Task: estimate the optB88-vdW result for Ga3SeS (P2/m).
Answer: E_f -0.42 eV atom⁻¹

Task: estimate the GGA-PBEsol result for TlKCs2F4 (Cm).
Answer: E_f -2.40 eV atom⁻¹

Q: What does SCAN give for InAg5Ge (P4/mmm) (remark: doubtful: it includes the strain energy of another functional's geometry)?
A: The E_f is 0.05 eV atom⁻¹.

Q: What does r2SCAN+SOC give for SrLaAsS (R3m)?
A: The E_f is -2.10 eV atom⁻¹.

Q: What does PET-OMat-S (machine-learned potential) give for BeLiP (P-6m2) (remark: doubtful: it relaxed to a cell whose proportions differ from the given one's by over 8%)?
A: The E_f is 0.20 eV atom⁻¹.

Q: What does MS2 give for Zn2AuLaGe (I4mm) (remark: doubtful: it includes the strain energy of another functional's geometry)?
A: The E_f is -0.61 eV atom⁻¹.

Q: What does r2SCAN+SOC give for SnTi3H (Pm-3m)?
A: The E_f is -0.45 eV atom⁻¹.

Q: What does WC give for Au4Mg2Se3S5 (P1)?
A: The E_f is -0.38 eV atom⁻¹.

Task: estimate the LDA result for Ir3Re (P6_3/mmc) (remark: doubtful: it includes the strain energy of another functional's geometry).
Answer: E_f -0.14 eV atom⁻¹

Q: What does LDA give for CuLi4NF2 (Immm)?
A: The E_f is -1.75 eV atom⁻¹.

Q: What does GGA-PBEsol give for RhIrSrO6 (P312)?
A: The E_f is -1.31 eV atom⁻¹.

Task: estimate the MACE-MPA-0 (machine-learned potential) result for PbBeN2 (I-42d).
Answer: E_f 0.05 eV atom⁻¹

Task: estimate the GGA-PBEsol result for CdLi2I4 (I-42m).
Answer: E_f -1.10 eV atom⁻¹

Q: What does r²SCAN give for ScPd2Ag (P4/mmm)?
A: The E_f is -0.70 eV atom⁻¹.

Task: estimate the GGA-PBEsol result for AuMgP (P4/nmm).
Answer: E_f -0.26 eV atom⁻¹

Q: What does GGA-PBEsol give for Zn4SeSPo2 (I-4)?
A: The E_f is -0.41 eV atom⁻¹.

Q: What does SG4 give for AgRhS2 (P-3m1)?
A: The E_f is -0.28 eV atom⁻¹.

Task: estimate the GGA-PBEsol result for InB3N3As (R3m).
Answer: E_f -0.06 eV atom⁻¹

Q: What does HSE give for Sc2LaSi6 (P6/mmm) (remark: doubtful: it includes the strain energy of another functional's geometry)?
A: The E_f is -0.42 eV atom⁻¹.

Task: estimate the GGA-PBEsol result for GaAl6As5Bi2 (R3m).
Answer: E_f -0.21 eV atom⁻¹

Task: estimate the r2SCAN+rVV10 result for In7N2P4As (R3m).
Answer: E_f -0.13 eV atom⁻¹

Task: estimate the PET-OMAD-S+D3(BJ) (machine-learned potential) result for Al2CS (P-4m2).
Answer: E_f -0.56 eV atom⁻¹

Q: What does LDA give for B4AsP3 (Cm)?
A: The E_f is -0.32 eV atom⁻¹.

Q: What does r²SCAN give for Zn3Fe2 (P-3m1)?
A: The E_f is 0.20 eV atom⁻¹.

Q: What does r²SCAN give for CaIr2SiSn (I4mm)?
A: The E_f is -0.74 eV atom⁻¹.

Q: What does HSE give for Ba2ZnCuP2 (P-6m2)?
A: The E_f is -0.81 eV atom⁻¹.

Task: estimate the HSE result for RhV2C (R3m).
Answer: E_f -0.61 eV atom⁻¹

Q: What does HSE06+D3(BJ) give for Mo3WS8 (P-6m2)?
A: The E_f is -1.06 eV atom⁻¹.

Q: What does GGA-PBEsol give for NiCd2Zn3O6 (R3)?
A: The E_f is -1.10 eV atom⁻¹.

Task: estimate the PET-OMat-S (machine-learned potential) result for Rh2TaHf (P-1).
Answer: E_f -0.64 eV atom⁻¹

Q: What does SOGGA give for Ga5AsSb4 (Cm)?
A: The E_f is -0.11 eV atom⁻¹.

Q: What does r2SCAN+SOC give for In4Sc3Lu (I4/mmm)?
A: The E_f is -0.54 eV atom⁻¹.